DFT results

formula, space group, method, mean atomic volume [Å³/atom]
HfNb2O8Ti, "Imm2, no. 44", r²SCAN, 11.7